First-principles data

formula  space group  functional  magnitude of the V quadrupole coupling constant [MHz]  highest nuclear quadrupole resonance frequency of vanadium [MHz]  Vzz at the C nucleus [×10²¹ V/m²]  carbon electric field gradient (EFG) asymmetry parameter
NbV2C  Cmcm  r2SCAN  2.31  0.458  0.72  0.07